Simulation summary

Within ωB97M-V/C-PCM//B3LYP-D4 with no outer waters and a literature proton hydration energy, the aqueous equilibrium [Ni(C10H12N2O8)(H2O)]²⁻ ⇌ [Ni(C10H12N2O8)(OH)]³⁻ + H⁺ (ligand, in any protonation state: ethylenediaminetetraacetate) (remark: the same calculation in ωB97M-V/SMD missed its lab check; a species may have a lower form) is found to have a −log Ka at 25 °C of 22.0. Within PBE0-D3(BJ)/SMD//B3LYP-D4 with 12 explicit outer waters, the acid dissociation equilibrium [Ce(C2H7O7P2)(H2O)7]³⁺ ⇌ [Ce(C2H6O7P2)(H2O)7]²⁺ + H⁺ in water (ligand, in any protonation state: 1-hydroxyethane-1,1-diphosphonate) (remark: the same calculation in ωB97M-V/SMD missed its lab check; the method's mean absolute error on like measurements is 2.2 log units) is found to have a −log Ka at 25 °C of -4.6. the acid dissociation equilibrium [Ga(C3H4N2)2(H2O)4]³⁺ ⇌ [Ga(C3H4N2)2(OH)(H2O)3]²⁺ + H⁺ in water (ligand, in any protonation state: pyrazole) was studied in r2SCAN-D4/SMD//B3LYP-D4 with no outer waters and a literature proton hydration energy (remark: the same calculation in ωB97M-V/SMD missed its lab check; the method's mean absolute error on like measurements is 4.0 log units), where its −log Ka at 25 °C equals -2.3. Within r2SCAN-D4/SMD//B3LYP-D4 with no outer waters and a literature proton hydration energy, the aqueous equilibrium [Ce(HO2)(H2O)7]³⁺ ⇌ [Ce(O2)(H2O)7]²⁺ + H⁺ (ligand, in any protonation state: peroxide) (remark: the same calculation in ωB97M-V/SMD missed its lab check; the method's mean absolute error on like measurements is 4.0 log units) is found to have a −log Ka at 25 °C of -7.1. Within ωB97M-V/SMD//B3LYP-D4 with no outer waters and a literature proton hydration energy, the reaction [Hf(C2H5NO2)(OH)2(H2O)3]²⁺ ⇌ [Hf(C2H4NO2)(OH)2(H2O)3]⁺ + H⁺ in aqueous solution (ligand, in any protonation state: glycinate) (remark: this method missed its lab check; the method's mean absolute error on like measurements is 4.1 log units) is found to have a −log Ka at 25 °C of -0.8 and a standard Gibbs free energy of reaction at 25 °C of -4.6 kJ/mol. Within r2SCAN-D4/SMD//B3LYP-D4 with 12 explicit outer waters, the aqueous equilibrium [Ca(C6H4O2)(H2O)6] ⇌ [Ca(C6H4O2)(OH)(H2O)4]⁻ + H2O + H⁺ (ligand, in any protonation state: catecholate) (remark: the same calculation in ωB97M-V/SMD missed its lab check; the method's mean absolute error on like measurements is 2.6 log units) is found to have a −log Ka at 25 °C of 9.9. Within PBE0-D3(BJ)/SMD//B3LYP-D4 with no outer waters and a literature proton hydration energy, the formation of the [Au(C2H3O2)(OH)]⁻ anion by H⁺ release from aqueous [Au(C2H3O2)(H2O)] (ligand, in any protonation state: acetate) (remark: the same calculation in ωB97M-V/SMD missed its lab check; the method's mean absolute error on like measurements is 4.1 log units) is found to have a −log Ka at 25 °C of 5.4. Within LC-ωPBE-D3(BJ)/SMD//B3LYP-D4 with no outer waters and a literature proton hydration energy, the acid dissociation equilibrium [Au(C2H8N2)(H2O)2]³⁺ ⇌ [Au(C2H8N2)(OH)(H2O)]²⁺ + H⁺ in water (ligand, in any protonation state: ethylenediamine) (remark: the same calculation in ωB97M-V/SMD missed its lab check; the method's mean absolute error on like measurements is 4.1 log units) is found to have a −log Ka at 25 °C of -8.7. Within PBE0-D3(BJ)/SMD//B3LYP-D4 with 12 explicit outer waters, the formation of the [Pd(SO4)(OH)(H2O)2]⁻ anion by H⁺ release from aqueous [Pd(SO4)(H2O)3] (ligand, in any protonation state: sulfate) (remark: the same calculation in ωB97M-V/SMD missed its lab check; the method's mean absolute error on like measurements is 2.2 log units) is found to have a −log Ka at 25 °C of 7.4. Within LC-ωPBE-D3(BJ)/SMD//B3LYP-D4 with no outer waters and a literature proton hydration energy, the aqueous equilibrium [Cr(C2H8N2)(H2O)4]³⁺ ⇌ [Cr(C2H8N2)(OH)(H2O)3]²⁺ + H⁺ (ligand, in any protonation state: ethylenediamine) (remark: the same calculation in ωB97M-V/SMD missed its lab check; the method's mean absolute error on like measurements is 4.1 log units) is found to have a −log Ka at 25 °C of -0.9. Within PBE0-D3(BJ)/SMD//B3LYP-D4 with no outer waters and a literature proton hydration energy, [Ce(H3SiO4)2(H2O)6]⁺ = [Ce(H3SiO4)2(OH)(H2O)4] + H2O + H⁺ (aqueous) (ligand, in any protonation state: silicate) (remark: the same calculation in ωB97M-V/SMD missed its lab check; the method's mean absolute error on like measurements is 4.1 log units) is found to have a −log Ka at 25 °C of 11.7. the aqueous equilibrium [MoO2(HPO4)(OH)(H2O)2]⁻ ⇌ [MoO3(HPO4)]²⁻ + 2 H2O + H⁺ (ligand, in any protonation state: phosphate) was studied in DLPNO-CCSD(T)/CBS//B3LYP-D4 plus ωB97M-V/SMD solvation with no outer waters and a literature proton hydration energy (remark: the same calculation in ωB97M-V/SMD missed its lab check; the method's mean absolute error on like measurements is 4.4 log units), where its −log Ka at 25 °C equals 2.3. the formation of the [Sn(C2O4)(OH)(H2O)]⁻ anion by H⁺ release from aqueous [Sn(C2O4)(H2O)2] (ligand, in any protonation state: oxalate) was studied in PBE0-D3(BJ)/SMD//B3LYP-D4 with 12 explicit outer waters (remark: the same calculation in ωB97M-V/SMD missed its lab check; the method's mean absolute error on like measurements is 2.2 log units), where its −log Ka at 25 °C equals 2.6. Within ωB97M-V/SMD//B3LYP-D4 with 12 explicit outer waters plus a DLPNO-CCSD(T) correction found without them, the formation of the [Ag(C2O4)(H2O)2]⁻ anion by H⁺ release from aqueous [Ag(C2HO4)(H2O)2] (ligand, in any protonation state: oxalate) (remark: the same calculation in ωB97M-V/SMD missed its lab check; the method's mean absolute error on like measurements is 1.9 log units) is found to have a −log Ka at 25 °C of 3.2. the aqueous equilibrium [Ag(C5H7O2)(H2O)] ⇌ [Ag(C5H7O2)(OH)]⁻ + H⁺ (ligand, in any protonation state: acetylacetonate) was studied in ωB97M-V/SMD//B3LYP-D4 with no outer waters and a literature proton hydration energy (remark: this method missed its lab check; the method's mean absolute error on like measurements is 4.1 log units), where its −log Ka at 25 °C equals 10.9 and its standard Gibbs free energy of reaction at 25 °C equals 62.5 kJ/mol. Within PBE0-D3(BJ)/SMD//B3LYP-D4 with 12 explicit outer waters, the solution-phase equilibrium [As(HPO4)(OH)4]⁻ ⇌ [AsO2(HPO4)(OH)]²⁻ + H2O + H⁺ in water (ligand, in any protonation state: phosphate) (remark: the same calculation in ωB97M-V/SMD missed its lab check; the method's mean absolute error on like measurements is 2.2 log units) is found to have a −log Ka at 25 °C of -3.0.